DFT results

According to r2SCAN, GaAs (F-43m) with Ti on 3.12% of the Ga sites (6.9×10²⁰ cm⁻³) (periodic array of neutral dopants, at the undoped r2SCAN lattice, site symmetry -42m, no spin-orbit coupling) (remark: not checked against measurements; another form is close in energy, and other methods may prefer it) has a calculated mean energy of the second-lowest majority-spin Ti d level in the gap above the valence band edge of 1.03 eV, a calculated bottom of the second-lowest majority-spin Ti d level in the gap (above the valence band edge) of 0.97 eV, a calculated top of the second-lowest majority-spin Ti d level in the gap (above the valence band edge) of 1.10 eV, a filling of the second-lowest majority-spin Ti d level in the gap of 0.0 % and a share on Ti of the second-lowest majority-spin Ti d level in the gap of 79 %.